Calculated properties

Q: What does binary-encounter-Bethe (BEB) theory on G0W0 levels//ωB97X-D3(BJ) give for gaseous SnMe3(dmp) (name: (3-dimethylaminopropyl)trimethyltin) (remark: not checked against measurements)?
A: The total cross section for ionization by electron impact at 70 eV is 31.9 Å², the total cross section for ionization by electron impact at 100 eV is 30.6 Å², the total cross section for ionization by electron impact at 200 eV is 23.7 Å², the total cross section for ionization by electron impact at 500 eV is 13.6 Å² and the total cross section for ionization by electron impact at 1000 eV is 8.19 Å².

Q: What does binary-encounter-Bethe (BEB) theory on G0W0 levels//ωB97X-D3(BJ) give for gaseous Ir(CO)3(NO) (name: tricarbonyl(nitrosyl)iridium) (remark: not checked against measurements)?
A: The total cross section for ionization by electron impact at 70 eV is 17.8 Å², the total cross section for ionization by electron impact at 100 eV is 18.0 Å², the total cross section for ionization by electron impact at 200 eV is 15.2 Å², the total cross section for ionization by electron impact at 500 eV is 9.40 Å² and the total cross section for ionization by electron impact at 1000 eV is 5.82 Å².

Q: What does binary-encounter-Bethe (BEB) theory on G0W0 levels//ωB97X-D3(BJ) give for gaseous TiCl(OH)2 (name: chlorodihydroxotitanium) (remark: not checked against measurements)?
A: The total cross section for ionization by electron impact at 70 eV is 11.3 Å², the total cross section for ionization by electron impact at 100 eV is 11.2 Å², the total cross section for ionization by electron impact at 200 eV is 9.23 Å², the total cross section for ionization by electron impact at 500 eV is 5.60 Å² and the total cross section for ionization by electron impact at 1000 eV is 3.44 Å².

Q: What does binary-encounter-Bethe (BEB) theory on G0W0 levels//ωB97X-D3(BJ) give for gaseous IrClBr3 (name: tribromochloroiridium) (remark: not checked against measurements; a ground state's spin is unsure)?
A: The total cross section for ionization by electron impact at 70 eV is 22.2 Å², the total cross section for ionization by electron impact at 100 eV is 21.0 Å², the total cross section for ionization by electron impact at 200 eV is 16.1 Å², the total cross section for ionization by electron impact at 500 eV is 9.17 Å² and the total cross section for ionization by electron impact at 1000 eV is 5.49 Å².

Task: estimate the binary-encounter-Bethe (BEB) theory on G0W0 levels//ωB97X-D3(BJ) result for gaseous InCl(AsH3) (name: (arsine)chloroindium) (remark: not checked against measurements).
Answer: total cross section for ionization by electron impact at 70 eV 14.0 Å², total cross section for ionization by electron impact at 100 eV 13.1 Å², total cross section for ionization by electron impact at 200 eV 10.1 Å², total cross section for ionization by electron impact at 500 eV 5.86 Å² and total cross section for ionization by electron impact at 1000 eV 3.55 Å²

Task: estimate the binary-encounter-Bethe (BEB) theory on G0W0 levels//ωB97X-D3(BJ) result for gaseous Ge(hmds)(OH) (name: (bis(trimethylsilyl)amido)(hydroxo)germanium) (remark: not checked against measurements).
Answer: total cross section for ionization by electron impact at 70 eV 34.3 Å², total cross section for ionization by electron impact at 100 eV 32.9 Å², total cross section for ionization by electron impact at 200 eV 25.5 Å², total cross section for ionization by electron impact at 500 eV 14.7 Å² and total cross section for ionization by electron impact at 1000 eV 8.82 Å²

Q: What does binary-encounter-Bethe (BEB) theory on G0W0 levels//ωB97X-D3(BJ) give for gaseous HMe-amd (name: N,N'-dimethylacetamidine) (remark: not checked against measurements)?
A: The total cross section for ionization by electron impact at 70 eV is 16.2 Å², the total cross section for ionization by electron impact at 100 eV is 15.8 Å², the total cross section for ionization by electron impact at 200 eV is 12.6 Å², the total cross section for ionization by electron impact at 500 eV is 7.39 Å² and the total cross section for ionization by electron impact at 1000 eV is 4.48 Å².

Q: What does binary-encounter-Bethe (BEB) theory on G0W0 levels//ωB97X-D3(BJ) give for gaseous FeCp(OH) (name: (cyclopentadienyl)(hydroxo)iron) (remark: not checked against measurements)?
A: The total cross section for ionization by electron impact at 70 eV is 17.3 Å², the total cross section for ionization by electron impact at 100 eV is 17.3 Å², the total cross section for ionization by electron impact at 200 eV is 14.4 Å², the total cross section for ionization by electron impact at 500 eV is 8.89 Å² and the total cross section for ionization by electron impact at 1000 eV is 5.51 Å².

Q: What does binary-encounter-Bethe (BEB) theory on G0W0 levels//ωB97X-D3(BJ) give for gaseous GaH3(py) (name: trihydrido(pyridine)gallium) (remark: not checked against measurements)?
A: The total cross section for ionization by electron impact at 70 eV is 17.3 Å², the total cross section for ionization by electron impact at 100 eV is 16.8 Å², the total cross section for ionization by electron impact at 200 eV is 13.6 Å², the total cross section for ionization by electron impact at 500 eV is 8.20 Å² and the total cross section for ionization by electron impact at 1000 eV is 5.08 Å².

Task: estimate the binary-encounter-Bethe (BEB) theory on G0W0 levels//ωB97X-D3(BJ) result for gaseous ZnEt2(NCMe) (name: (acetonitrile)diethylzinc) (remark: not checked against measurements).
Answer: total cross section for ionization by electron impact at 70 eV 22.5 Å², total cross section for ionization by electron impact at 100 eV 22.1 Å², total cross section for ionization by electron impact at 200 eV 18.0 Å², total cross section for ionization by electron impact at 500 eV 11.0 Å² and total cross section for ionization by electron impact at 1000 eV 6.85 Å²